Simulation summary

Formula, Space group, Case, Theory, Remark, Result
Mo(110) with no preadsorbed species, -, "band of the rock of CH3 bonded to Ga (the lower in wavenumber of 2 such; one mode per cell) at the reacting site after the step GaMe3 → GaMe2* + Me*, simulation cell of 1.1 nm²", rev-vdW-DF2, not checked against measurements; the product may have lower forms, IR intensity per cell with the field normal to the surface 0.1 km/mol
amorphous GaZnO_x (Ga/Zn = 1/2), -, "O atom (bonded to 4 Zn; 2.68 Å from the defect) at an O vacancy holding one H (charge -1; as H on metal; the missing O was bonded to 1 Ga and 3 Zn; nearest metals Zn at 1.3 Å, Ga at 1.7 Å, Zn at 2.0 Å, Zn at 2.1 Å and Zn at 3.2 Å)", r²SCAN, "such values missed their lab check; a learned potential made the glass; it may ionize in a larger cell; metals trap two of the electrons, and in HSE06 such forms are almost never as stable as charge +1", nuclear quadrupole coupling constant C_Q of ¹⁷O 3.26 MHz; η (EFG) 0.69
the transition state in the aqueous cleavage of the Sn-O bond of SnF3-OSi(OH)3 (a cluster model of a silicate of Sn) by water, -, "3 further explicit waters, in pure water, hydrolysis; at this point: Sn-O breaks", ωB97M-V/SMD//B3LYP-D4, -, Sn-O Wiberg bond order (bond to the leaving group) 0.16; IAO atomic charge at the Sn centre 2.07 e; IAO charge on the leaving O -0.89 e
"cubic rocksalt (B1) ZnO with sodium and scandium substituting 8.33% and 8.33% of the cations, respectively", -, "no applied stress, one SQS realization with cell contents Zn40Na4Sc4O48", r²SCAN, not checked against measurements, a-axis length 4.304 Å
SiO2-capped Si0.75Ge0.25(110) pseudomorphically strained to silicon, -, O atom (bonded to 2 Si at 1.62 to 1.65 Å with an angle of 146°; 3.3 Å from the defect's centre; 0.7 Å into the amorphous SiO2 from the interface) at a Si dangling bond (backed by two Si and one Ge) with added F (charge 0; 0.3 Å into the Si0.75Ge0.25 from the interface) in a stack, HSE06 ΔSCF, atoms' shifts narrowly missed their lab check; one small model of the interface, O 1s CLS vs. the same atom with the defect absent -0.08 eV
β-Si3N4(0001) with 6.0 NH2 and 6.0 NH per nm², -, "band of the N-H stretch of hydrogen-bonded NH bonded to two Si (one mode per cell) at the reacting site after the step N-H* + B2H6 → N-B2H5* + H2, 1.5 nm² cell", GGA-PBEsol, such values missed their lab check in r2SCAN+rVV10; the product may have lower forms, harmonic vibrational wavenumber ν̃ 3071 cm^-1
HCOOH* dissociation to COOH* and H* on the Ir(211) surface with 1.6 preadsorbed EtCp ligands per nm², -, A = 1.82 nm², r2SCAN+rVV10//rev-vdW-DF2, the same calculation in rev-vdW-DF2 missed its lab check on clean surfaces' barriers, barrier height from the adsorbed reactant to the transition state 0.33 eV; E_TS − E(separately adsorbed products) 1.52 eV
Hf2Si2O5N2 in non-crystalline form, -, "reaction Si-N + H2 → Si-H + H-N of one molecule with one Si-N bond, at the bond with the most stable TS found", PBE0-D3(BJ) on r2SCAN+rVV10 geometries, "barely checked against measurements; a learned potential made the glass; probably about 0.2 eV too low, to judge by coupled cluster on molecules; the search is unsure in glasses with a metal; the attacked bond doesn't fully break; a higher saddle may lie on the way", activation barrier ΔE‡ referenced to the molecule's most stable precursor state at the bond 1.22 eV
ferroelectric LiNbO3, R3c, "vanadium (V, which isn't a vacancy) on Nb's site", r²SCAN, -, "nearest-neighbour V–O distance, charge state 0 1.73 Å; vanadium displacement from the lattice site in the 0 charge state 0.08 Å; nearest-neighbour V–O distance, charge state -1 1.74 Å; vanadium displacement from the lattice site in the -1 charge state 0.07 Å; nearest-neighbour V–O distance, charge state -2 1.92 Å; vanadium displacement from the lattice site in the -2 charge state 0.09 Å"
"initially bare GaN(10-10), after adsorbing 6.1 Cl per nm²", -, "reaction HCl(g) → Cl(surface) + 1/2 H2(g), 0.99 nm² cell", HSE06//r2SCAN+rVV10, "not checked against measurements; a rebuilt layer, which a real surface needn't reach", "integral reaction energy at this coverage, averaged from zero coverage -0.39 eV"
"wurtzite AlN alloyed with Mg and Zr at 8.33% and 8.33% of the cation sites, respectively", -, "(0001) film, -2% biaxial strain, Al40Mg4Zr4N48 SQS cell, homogeneous polarization switching via the h-BN-like structure", HSE06 on r2SCAN+rVV10 geometries, not checked against measurements, "energy barrier to polarisation reversal, ΔE_b 465.8 meV per formula unit"
the gas-phase dissociation GaCl2(dmae)⁺ → GaCl2 + dmae⁺ (rearranged), -, dmae: 2-dimethylaminoethoxo, ωB97M-V//ωB97X-D3(BJ), not checked against measurements, energy change on dissociation at 0 K 0.41 eV